r²SCAN+rVV10 predicts that CaLaTe2 (R-3m) has a DOS(EF) (with SOC) of 0.47 per eV per atom.
r²SCAN+rVV10 predicts that Zn2SnSb2 (I4cm) has a volume-normalised absorption cross-section of a small spherical particle in water over 400–700 nm of 9.7 μm²/μm³ and a volume-normalised absorption cross-section of a small spherical particle in water over 700–1350 nm of 4.0 μm²/μm³.
r2SCAN meta-GGA predicts that Zr2Al4C5 (R-3m) (remark: metallic, and in good metals electrons carry most of the heat) has an electron thermal conductivity ke at 300 K (WF law) of 13 W m⁻¹ K⁻¹, a ratio of bulk to shear moduli (K/G) of 1.40, a longitudinal speed of sound of 9.27 km/s, a transverse speed of sound of 5.61 km/s, a mean sound velocity vm of 6.20 km/s, a characteristic Debye temperature Θ of 806 K and a minimum lattice thermal conductivity of 2.2 W m⁻¹ K⁻¹.
r2SCAN meta-GGA gives ScNi12 (I4/mmm) a Sc 3d PDOS per atom integrated over occupied states of 1.8, an EF-referenced center of mass of the occupied Sc 3d partial DOS of -2.71 eV, a Ni 3d PDOS per atom integrated over occupied states of 8.8 and an EF-referenced center of mass of the occupied Ni 3d partial DOS of -2.30 eV.